Calculated properties

formula, space group, method, remark, result
cubic N1 Sn1 Ti3, No. 221, r2SCAN, -, shear modulus 75 GPa; E-modulus 193 GPa
rhombohedral Bi2 S2 Se1(0001) surface, No. 166, r2SCAN, "on (0001), next to Bi and S", "ΔE‡_diss from H2(g) (r²SCAN) 1.584 eV; E_ads(dissociated H2, adjacent fragments, r2SCAN) 1.13 eV"
monoclinic La1 Mg1 O6 Ru1 Sr1, No. 4, r2SCAN, -, flatness of the crystal's equilibrium form 1.09
BaSnS3, Pnma, r2SCAN+rVV10, -, net magnetic moment μ 0.00 μB/atom